1. α-Zr: vdW-DF2 lowest optical phonon at the zone centre (negative if imaginary) 73.08 cm⁻¹
2. rock-salt ZnO [Fm$\bar{3}$m], biaxially strained by +0.5% in the (001) plane: rigid-ion Morse (force field) lowest optical phonon at the zone centre (negative if imaginary) 311.9 cm⁻¹
3. orthorhombic TiPbBi$_{2}$O$_{6}$ [Pmm2]: MACE-MPA-0 (machine-learned potential) lowest optical phonon at the zone centre (negative if imaginary) -160.7 cm⁻¹
4. scotlandite (PbSO$_{3}$): DFT (PBEsol) lowest optical phonon at the zone centre (negative if imaginary) 50.59 cm⁻¹
5. SnTiO2S2 [Cmmm]: MACE-MPA-0 (machine-learned potential) lowest optical phonon at the zone centre (negative if imaginary) -255.3 cm⁻¹
6. tetragonal GaInHgTe$_{4}$ [I$\bar{4}$], biaxially strained by +2.25% in the (001) plane: r2SCAN meta-GGA lowest optical phonon at the zone centre (negative if imaginary) 38.52 cm⁻¹
7. rhombohedral SnPbSe$_{2}$ [R$\bar{3}$m]: r2SCAN meta-GGA lowest optical phonon at the zone centre (negative if imaginary) -31.32 cm⁻¹
8. wurtzite InAs: PET-OMat-S (machine-learned potential) lowest optical phonon at the zone centre (negative if imaginary) 41.27 cm⁻¹
9. orthorhombic Au$_{2}$Se$_{3}$ [Fdd2]: DFT (PBE) lowest optical phonon at the zone centre (negative if imaginary) 49.37 cm⁻¹
10. CaF2-type NiSi$_{2}$: PET-MAD-S 1.6 (machine-learned potential) lowest optical phonon at the zone centre (negative if imaginary) 324.5 cm⁻¹
11. tetragonal InAgTe$_{2}$ [I$\bar{4}$2d]: MACE-MPA-0+D3(BJ) (machine-learned potential) lowest optical phonon at the zone centre (negative if imaginary) 23.45 cm⁻¹
12. ZnGeN2 [R-3m]: DFT (PBE) lowest optical phonon at the zone centre (negative if imaginary) 74.95 cm⁻¹
13. cubic YH$_{2}$ [Fm$\bar{3}$m], same cell size and shape as LaH$_{2}$: DFT (PBEsol) lowest optical phonon at the zone centre (negative if imaginary) 632.7 cm⁻¹
14. sphalerite ZnTe, biaxially strained by +1% in the (001) plane: MACE-MPA-0 (machine-learned potential) lowest optical phonon at the zone centre (negative if imaginary) 162.2 cm⁻¹
15. orthorhombic NbV$_{2}$TiSi$_{4}$ [Pmm2]: PET-MAD-S 1.6 (machine-learned potential) lowest optical phonon at the zone centre (negative if imaginary) -58.52 cm⁻¹
16. tetragonal Pd$_{2}$CaSi$_{2}$ [I4/mmm]: DFT (PBE) lowest optical phonon at the zone centre (negative if imaginary) 107.8 cm⁻¹
17. rhombohedral ordered Ta$_{0.75}$Nb$_{0.25}$C [R$\bar{3}$m]: PET-MAD-S 1.6 (machine-learned potential) lowest optical phonon at the zone centre (negative if imaginary) 75.23 cm⁻¹
18. trigonal WSeTe [P$\bar{3}$m1], +2% biaxial (0001) strain at constant perpendicular cell length: rev-vdW-DF2 lowest optical phonon at the zone centre (negative if imaginary) 20.37 cm⁻¹
19. monoclinic ordered MgS$_{0.25}$Se$_{0.25}$Te$_{0.5}$ [Pm]: PET-OMat-S+D3(BJ) (machine-learned potential) lowest optical phonon at the zone centre (negative if imaginary) 29.92 cm⁻¹
20. wurtzite GaN [P6$_{3}$mc]: DFT (PBE) lowest optical phonon at the zone centre (negative if imaginary) 136.0 cm⁻¹, mean electronic relative permittivity 5.965, long-wavelength refractive index (mean over directions) 2.442; vs experimental value: electronic permittivity = 5.35 (hexagonal, 298 K), refractive index = 2.33 (wurtzite, visible range)
21. BaAl2TiO6 [R32]: MACE-MPA-0+D3(BJ) (machine-learned potential) lowest optical phonon at the zone centre (negative if imaginary) -346.0 cm⁻¹
22. rhombohedral ZrSnO$_{3}$ [R3m], biaxially strained by +1% in the (0001) plane: r2SCAN meta-GGA lowest optical phonon at the zone centre (negative if imaginary) 147.4 cm⁻¹, mean electronic relative permittivity 5.353, long-wavelength refractive index (mean over directions) 2.314, birefringence (extraordinary less ordinary index) -0.109
23. trigonal ordered Ga$_{0.75}$Al$_{0.25}$N [P3m1]: r2SCAN meta-GGA lowest optical phonon at the zone centre (negative if imaginary) 111.1 cm⁻¹
24. trigonal AlBNP [P3m1], biaxially strained by -1% in the (0001) plane: DFT-LDA lowest optical phonon at the zone centre (negative if imaginary) 185.8 cm⁻¹